{"formula": "(0001) face of alpha-quartz SiO2 bearing 9.7 geminal silanols per square nanometer", "case": "etch step (*O)2SiF(OH) + HCl(g) → (*O)2SiClF + H2O(g) (HCl replacing OH), 1.44 nm² cell", "xc": "RPBE//r²SCAN+rVV10", "remark": "not checked against measurements", "E_ads = E(surface + reactant) − E(surface) − E(reactant) [eV]": -0.02, "net energy change from isolated reactants to isolated products [eV]": 0.67, "energy of reaction from infinitely separated reactants to surface-bound products prior to desorption [eV]": 0.52, "E_des of the gaseous product [eV]": 0.16}
{"formula": "wurtzite AlN with 4.17% Mg and 4.17% Si on the cation sublattice", "case": "stress-free, one quasi-random Al44Mg2Si2N48 cell", "xc": "HSE06 on r²SCAN+rVV10 geometries", "remark": "this method missed its lab check", "calculated energy band gap (counting any defect levels) [eV]": 5.37}
{"formula": "oxygen-deficient ferroelectric o-phase Hf0.5Zr0.5O2 (Pca2_1), uncompensated, O-site vacancy fraction 1.56%", "case": "(001) film at -2% biaxial strain, one quasi-random Hf16Zr16O63 cell", "xc": "r²SCAN+rVV10", "remark": "not checked against measurements", "a-axis lattice parameter [Å]": 5.144, "unit-cell edge b [Å]": 4.939, "c-axis length [Å]": 5.124}
{"formula": "amorphous 3:1:2 indium-gallium-zinc oxide", "case": "H atom (neighbours In at 1.92 Å (which has 5 O), In at 2.02 Å (5 O), In at 2.34 Å (5 O); nearest O at 2.64 and 2.82 Å) at an O vacancy holding one H (charge +1; as H on metal; the missing O was bonded to 3 In; nearest metals In at 2.0 Å, In at 2.0 Å, In at 2.2 Å, Ga at 3.5 Å and Zn at 3.7 Å)", "xc": "DFT (r2SCAN)", "remark": "such values missed their lab check, which had only other elements; a learned potential made the glass", "²H quadrupole coupling constant C_Q [MHz]": 0.043, "electric-field-gradient (EFG) asymmetry η": 0.58}
{"formula": "rutile (TiO2)", "case": "vacancy-vacancy pair (v_Ti–v_O), charge -1, spin 1/2, about C1 symmetry, nucleus: O with 2 Ti at 1.75 to 1.86 Å, 2.77 Å from the atom with the most spin", "xc": "r²SCAN on HSE06 geometries", "remark": "this charge is never the stable one", "C_Q(¹⁷O) [MHz]": -0.83, "atomic spin population (Voronoi partitioning) [electrons]": 0.029}
{"formula": "Al adatom on free-standing graphene with a 21.8° tilt grain boundary of pentagon-heptagon pairs", "case": "where it lands", "xc": "r²SCAN+rVV10", "remark": "the spin state depends on the k-mesh", "site-projected moment of Al (Hirshfeld scheme) [μB]": 0.01, "total spin magnetic moment [μB]": 0.51}
{"formula": "addition reaction OsO4 + H2O → OsO3(OH)2 in the gas phase", "xc": "r²SCAN-D4//ωB97X-D3(BJ)", "remark": "not checked against measurements", "enthalpy barrier at 298 K with respect to the free reactants on the singlet potential energy surface [kJ/mol]": 93.4}
{"formula": "gaseous ZnEt(nPr)", "case": "name: ethyl(propyl)zinc", "xc": "B2GP-PLYP-D3(BJ)//ωB97X-D3(BJ)", "remark": "not checked against measurements", "adiabatic ionisation potential (AIP) [eV]": 8.02}
{"formula": "amorphous Ta36Al54N10", "case": "melt-quenched", "xc": "LDA on PBEsol geometries", "remark": "a learned potential made the glass", "total DOS per atom at the Fermi energy [states/(eV atom)]": 0.46}
{"formula": "process C2F3I(g) + e⁻ → CFICF(g) + F⁺(g) + 2e⁻", "case": "parent molecule: trifluoroiodoethylene", "xc": "ωB97M-V//ωB97X-D3(BJ)", "0 K thermochemical limit for the reaction [eV]": 22.88}
{"formula": "substitutional N on the O site in amorphous In-Zn-O (In:Zn = 5:1)", "case": "at an O site originally bonded to Zn at 1.90 Å, In at 2.09 Å, In at 2.22 Å", "xc": "HSE06 (relaxed in HSE06)", "remark": "a learned potential made the glass; not checked against measurements, and a related check on crystals missed; one site in one model", "ΔE for filling V_O with ½N2 (q = 0 → -1, E_F = E_CBM, negative if favorable) [eV]": 0.39, "ΔE for filling V_O with ½N2 (q = +2 → -1, E_F = E_CBM, negative if favorable) [eV]": 3.31}
{"formula": "Si(001)-2×1, clean, simulated with four surface dimers per cell", "case": "reaction Ge2H6(g) → GeH3* + GeH3* (dissociative adsorption; the two halves go to facing atoms of two dimer rows) at whichever two nearby dimer atoms give the lowest path (bare Si and bare Si), 1.18 nm² cell", "xc": "transition-state theory on HSE06-D3(BJ)//r²SCAN+rVV10", "remark": "r2SCAN+rVV10 missed its lab check on barriers; a spin crossing wasn't calculated; a state with two lone dangling bonds may have a lower, spin-polarized form", "log10(rate/s⁻¹) per free site from the gas at 1 Torr, 400 °C": 3.7, "log10(rate/s⁻¹) per free site from the gas at 1 Torr, 600 °C": 3.3, "log10(rate/s⁻¹) per free site from the gas at 1 Torr, 800 °C": 3.1, "log10(rate/s⁻¹) per free site from the gas at 1 Torr, 1000 °C": 3.0, "log10 of the rate coefficient in s⁻¹ for crossing the barrier out of the adsorbed state at 400 °C": 8.3, "log10 of the rate coefficient in s⁻¹ for crossing the barrier out of the adsorbed state at 600 °C": 9.3}
{"formula": "cubic BAs", "sg": "#216", "case": "(111) intrinsic stacking fault, under 3% compressive strain along the plane's normal, counting the work against that constant stress", "xc": "HSE06 on r²SCAN geometries", "electron potential-energy step across the fault, towards the cation face [eV]": -0.090}
{"formula": "N vacancy near the Si3N4/polar-Al0.25Ga0.75N interfaces", "case": "1.2 Å into the amorphous Si3N4 from interface 1, the metal face, (0001), of Al0.25Ga0.75N against Si3N4, at a site bonded to 1 Ga + 2 Si", "xc": "HISS", "remark": "one site in one model; the same calculation in HSE06 missed its lab check", "defect transition level (+3/+1) above E_V of Al0.25Ga0.75N [eV]": 1.45, "defect transition level (+1/0) above E_V of Al0.25Ga0.75N [eV]": 3.39}
{"formula": "PtAl2", "sg": "Fm-3m", "case": "Al vacancy", "xc": "r²SCAN + defect scattering theory", "remark": "not checked against measurements; spin-orbit coupling would change it; may not be converged with the cell's size", "residual resistivity per atomic percent in the dilute limit [μΩ cm per at.%]": 6.64}
{"formula": "cubic Ru", "sg": "#225", "case": "coherent twin boundary with (111) as the twin plane, under 3% tensile strain along the plane's normal, counting the work against that constant stress", "xc": "RPBE on r²SCAN geometries", "remark": "not checked against measurements", "planar fault energy [mJ/m²]": -148}